Calculated properties

crystal & symmetry & system & method & remark & result \\
\hline
triclinic ordered Ge$_{1.25}$Si$_{1.75}$C & P1, triclinic & neutral vacant Ge site (site 1 of 5), 32 atoms/cell & GFN1-xTB (tight binding) & - & electronic density of states near the Fermi level (within about 0.4 eV) 0.213 states/eV per atom \\
cubic AlWNbTi & F-43m, cubic & neutral W-on-Ti antisite, 32 atoms/cell & r²SCAN & - & mean outward displacement of first-shell atoms from the defect site -0.029 Å; maximum atomic displacement in the host lattice 0.047 Å \\
orthorhombic Hf$_5$Sb$_3$ & Fmmm, orthorhombic & neutral vacant Hf site (11-fold site), 32-site supercell, μ_Hf at the Hf-rich limit & GGA-PBEsol & - & formation energy E$_f$ 2.2 eV \\
orthorhombic SnAu$_2$Ca$_5$ & Fmmm, orthorhombic & neutral Sn-on-Ca antisite (site 1 of 3), supercell size: 32 atoms, reference: pure elements & r2SCAN+SOC & - & formation energy E$_f$ 0.0 eV \\
monoclinic Mo$_4$V & C2/m, monoclinic & (0 0 1) facet, 5.3 Å thick & r²SCAN & - & E$_{surf}$ 3.3 J m-2 \\
rhombohedral PdSrF$_6$ & R-3, rhombohedral & neutral vacant Sr site, supercell size: 32 atoms, reference: pure elements & SevenNet-0 (machine-learned potential) & - & formation energy E$_f$ 11.4 eV \\
D019 InNi$_3$ & - & vanadium incorporated on the In sublattice, 25% V doping & LDA & doubtful: the average over energy may be far from the value at the Fermi level itself, and can even change the other way & electronic density of states near the Fermi level (within about 0.4 eV) 1.074 states/eV per atom \\
Ga2BAs3 & I-4m2 & neutral Ga-on-As antisite (next to 4 Ga), 54-atom cell & r²SCAN & - & mean outward displacement of first-shell atoms from the defect site -0.021 Å; maximum atomic displacement in the host lattice 0.114 Å \\
trigonal WNbSi$_2$C$_4$ & P3m1, trigonal & - & PET-OMat-S (machine-learned potential) & - & VRH shear modulus G 83.19 GPa; polycrystalline Young's modulus (Hill) 219.4 GPa; elastic constant C$_{11}$ 325.1 GPa; elastic constant C$_{12}$ 117.5 GPa; elastic constant C$_{13}$ 133.4 GPa; elastic constant C$_{33}$ 414.6 GPa \\
beta-NaFeO2-type CdGeN$_2$ & - & (0 1 0) facet, 13.7 Å thick & HSE & - & ionisation energy 6.3 eV \\
trigonal Cu$_3$YP$_2$ & P-3m1, trigonal & (11-20) facet, 7.9 Å thick & GGA-PBEsol & - & computed electronic band gap 0.0 eV \\
tetragonal PdRuYSi$_2$ & I-4m2, tetragonal & Pb incorporated on the Si sublattice, 1 in every 10 substituted & GGA-PBEsol & - & electronic density of states near the Fermi level (within about 0.4 eV) 0.468 states/eV per atom \\
Cs2NiCl5 & I4mm & (100) surface, 14.4 Å film & HSE & - & E$_{surf}$ 0.1 J m-2 \\
Hf3ZrO8 & C2/m & neutral O vacancy (site 3 of 3), 36-atom cell, from the pure elements & GGA-PBEsol & doubtful: two programs disagree under PBEsol & formation energy E$_f$ 6.9 eV \\
rhombohedral Cr$_2$Ta$_2$O$_{11}$ & R-3m, rhombohedral & H incorporated on the O sublattice (site 3 of 3), 1 in every 22 substituted & r²SCAN & doubtful: differences from other cells or methods may come from unequal k-meshes, smearings or other settings & largest local magnetic moment (spin contribution) 0.816 μB \\
hexagonal Ga$_2$Tb & P6/mmm, hexagonal & - & GGA-PBEsol & - & electronic density of states near the Fermi level (within about 0.2 eV) 2.727 states/eV per atom; mean magnitude of the group velocity on the Fermi surface 1.021 10⁵ m/s; electron spin polarization in an energy window around E$_F$ -84.29 %; largest local magnetic moment (spin contribution) 5.937 μB \\
wolframite-type TaGaO$_4$ & - & (0 1 0) facet, 5.6 Å thick & r2SCAN+rVV10 & doubtful: the cells may differ in a second way, such as a distortion that only some of them made, so their differences needn't come from the stated change & electron affinity 3.5 eV \\
CaAgSb & Pnma & (010) surface, 9.1 Å film & HSE & - & computed E$_g$ (direct) 0.869 eV \\
Sc3GeN & P4/mbm & - & r²SCAN & - & electronic density of states near the Fermi level (within about 0.2 eV) 0.814 states/eV per atom \\
monoclinic Mo$_2$Ti$_4$Si$_5$ & C2/c, monoclinic & Ga incorporated on the Si sublattice (next to 4 Mo, 2 Si and 4 Ti), 1 in every 20 substituted & r2SCAN+SOC & doubtful: it includes the strain energy of another functional's geometry & substitution energy E$_{sub}$ 0.6 eV \\
monoclinic Sc$_4$YN$_5$ & C2/m, monoclinic & neutral vacant Sc site (site 2 of 2), 30 atoms/cell & LDA & doubtful: the moment doesn't fit the electron count, so bands are partly filled on this k-mesh & total spin magnetic moment of the cell 1.154 μB; largest local magnetic moment (spin contribution) 0.237 μB \\
InSb$_5$Se$_4$Te$_5$ & - & neutral Sb-on-Se antisite (site 1 of 4) in a sheet, 30 atoms/cell & r²SCAN & - & distance between the outermost atomic planes 7.378 Å; mean outward displacement of first-shell atoms from the defect site -0.063 Å; maximum atomic displacement in the host lattice 0.304 Å \\
monoclinic WP$_2$ & - & Sb incorporated on the P sublattice (6-fold site), 1 in every 24 substituted & HLE17 & - & electronic density of states near the Fermi level (within about 0.4 eV) 0.356 states/eV per atom \\
hexagonal GdB$_2$ & P6/mmm, hexagonal & (11-20) facet, 8.2 Å thick & LDA & - & magnetization M 2.4 μB/atom \\
BaSiTe3 & P-1 & - & MACE-MPA-0+D3(BJ) (machine-learned potential) & - & VRH shear modulus G 9.91 GPa; polycrystalline Young's modulus (Hill) 26.31 GPa; Poisson's ratio (Hill) 0.328; longitudinal wave velocity of the polycrystalline aggregate 2.709 km s⁻¹; transverse elastic wave velocity in the polycrystal 1.371 km s⁻¹; Debye temperature from elastic wave velocities 140.5 K \\
rhombohedral HfMgO$_3$ & R-3, rhombohedral & (10-11) facet, 8.7 Å thick & HSEsol & - & electron affinity 2.4 eV \\
rhombohedral ordered MoTe$_{0.25}$S$_{1.75}$ & R3m, rhombohedral & - & rev-vdW-DF2 & - & electron effective mass 0.66 m0 \\
trigonal ordered Ga$_{0.5}$Al$_{0.5}$As & P3m1, trigonal & neutral vacant As site (site 5 of 6), 48 atoms/cell & GGA-PBEsol & doubtful: the moment doesn't fit the electron count, so bands are partly filled on this k-mesh & total spin magnetic moment of the cell 0.777 μB; largest local magnetic moment (spin contribution) 0.056 μB \\
trigonal TiCu$_2$F$_6$ & P-31m, trigonal & - & r²SCAN & - & photon energy at which the absorption coefficient reaches 10 μm⁻¹ 0.939 eV; reflectance at 589 nm 8.708 %; n(589 nm) 0.723; optical constant k at λ = 589 nm 0.446; n(193 nm) 2.025; optical constant k at λ = 193 nm 0.595 \\
monoclinic AlGa$_2$AsSe$_3$ & Cm, monoclinic & (0 1 0) facet, 3.9 Å thick & HSE & - & computed electronic band gap 3.4 eV \\
tetragonal BiCa$_8$Sb$_5$ & I-4, tetragonal & Sn incorporated on the Sb sublattice (site 1 of 2), 1 in every 10 substituted & SCAN & doubtful: it includes the strain energy of another functional's geometry & substitution energy E$_{sub}$ 1.2 eV \\
hexagonal Ni$_5$Ir & P-62m, hexagonal & neutral Ni-on-Ir antisite, 36 atoms/cell & GGA-PBEsol & doubtful & total spin magnetic moment of the cell 23.68 μB \\